{"formula": "K2PtH2", "sg": "Fddd", "xc": "r2SCAN", "total magnetic moment per atom [Bohr magnetons per atom]": 0.00}
{"formula": "LiTiSiAs", "sg": "P4/nmm", "xc": "r2SCAN", "total magnetic moment per atom [Bohr magnetons per atom]": 0.00}
{"formula": "HoIrGe2", "sg": "Immm", "xc": "r2SCAN", "remark": "4f moments left out", "total magnetic moment per atom [Bohr magnetons per atom]": 0.00}
{"formula": "Au2GeS3", "sg": "Cmc21", "xc": "r2SCAN", "total magnetic moment per atom [Bohr magnetons per atom]": 0.00}
{"formula": "LuAu2In", "sg": "Fm-3m", "xc": "PBEsol", "total magnetic moment per atom [Bohr magnetons per atom]": 0.00}
{"formula": "TbSc4S5", "sg": "I4/m", "xc": "PBEsol", "remark": "4f moments left out", "total magnetic moment per atom [Bohr magnetons per atom]": 0.00}
{"formula": "TlBS2", "sg": "R-3m", "xc": "r²SCAN+rVV10", "total magnetic moment per atom [Bohr magnetons per atom]": 0.00}
{"formula": "MgRh4Al3", "sg": "Im-3m", "xc": "PBEsol", "total magnetic moment per atom [Bohr magnetons per atom]": 0.00}
{"formula": "ordered Ge0.5Si0.5S2", "sg": "I-4", "xc": "r2SCAN", "total magnetic moment per atom [Bohr magnetons per atom]": 0.00}
{"formula": "TlInBr2", "sg": "Fm-3m", "xc": "r²SCAN+rVV10", "total magnetic moment per atom [Bohr magnetons per atom]": 0.00}
{"formula": "KBaSb", "sg": "P63/mmc", "xc": "r²SCAN+rVV10", "total magnetic moment per atom [Bohr magnetons per atom]": 0.00}
{"formula": "CdO", "sg": "P42/mnm", "xc": "HSE06", "total magnetic moment per atom [Bohr magnetons per atom]": 0.00}
{"formula": "SrPdP", "sg": "P63/mmc", "xc": "r²SCAN+rVV10", "total magnetic moment per atom [Bohr magnetons per atom]": 0.00}
{"formula": "K2SiP2", "sg": "Ibam", "xc": "r²SCAN+rVV10", "total magnetic moment per atom [Bohr magnetons per atom]": 0.00}
{"formula": "KBr2Cl", "sg": "C2/m", "xc": "r²SCAN+rVV10", "total magnetic moment per atom [Bohr magnetons per atom]": 0.00}
{"formula": "Sr3PbSe3S", "sg": "Pm-3m", "xc": "HSE06", "total magnetic moment per atom [Bohr magnetons per atom]": 0.00}
{"formula": "Ca5ZnTi6O18", "sg": "P3", "xc": "r2SCAN", "total magnetic moment per atom [Bohr magnetons per atom]": 0.00}
{"formula": "Sr2AlSi2", "sg": "I4/mmm", "xc": "PBEsol", "total magnetic moment per atom [Bohr magnetons per atom]": 0.00}
{"formula": "CaLaGaO4", "sg": "Cmc21", "xc": "r2SCAN", "total magnetic moment per atom [Bohr magnetons per atom]": 0.00}
{"formula": "ordered BaGe2.5Si0.5", "sg": "Amm2", "xc": "r²SCAN+rVV10", "total magnetic moment per atom [Bohr magnetons per atom]": 0.00}
{"formula": "ordered Hf0.5Ti0.5S2", "sg": "P-3m1", "xc": "r²SCAN+D4", "total magnetic moment per atom [Bohr magnetons per atom]": 0.00}
{"formula": "FeAsF6", "sg": "R3", "xc": "r²SCAN+U", "total magnetic moment per atom [Bohr magnetons per atom]": 0.00}
{"formula": "Na3TeF", "sg": "Pm-3m", "xc": "HSE06+D3", "total magnetic moment per atom [Bohr magnetons per atom]": 0.00}
{"formula": "YThP2", "sg": "P4/nmm", "xc": "r2SCAN", "total magnetic moment per atom [Bohr magnetons per atom]": 0.00}
{"formula": "TlInSe2", "sg": "P2/m", "xc": "r²SCAN+rVV10", "total magnetic moment per atom [Bohr magnetons per atom]": 0.00}
{"formula": "NaBaBO3", "sg": "C2/m", "xc": "r²SCAN+rVV10", "total magnetic moment per atom [Bohr magnetons per atom]": 0.00}
{"formula": "Ni3Ga3Ge4", "sg": "Im-3m", "xc": "r2SCAN", "total magnetic moment per atom [Bohr magnetons per atom]": 0.00}
{"formula": "Hg2SnCl6", "sg": "P-1", "xc": "r2SCAN", "total magnetic moment per atom [Bohr magnetons per atom]": 0.00}
{"formula": "Ba5(AsO4)3Cl", "sg": "P63/m", "xc": "r2SCAN", "total magnetic moment per atom [Bohr magnetons per atom]": 0.00}
{"formula": "Li2RhH3", "sg": "Immm", "xc": "PBEsol", "total magnetic moment per atom [Bohr magnetons per atom]": 0.00}
{"formula": "KYGeS4", "sg": "P21", "xc": "r2SCAN", "total magnetic moment per atom [Bohr magnetons per atom]": 0.00}
{"formula": "K2NiC2", "sg": "P-3m1", "xc": "r²SCAN+rVV10", "total magnetic moment per atom [Bohr magnetons per atom]": 0.00}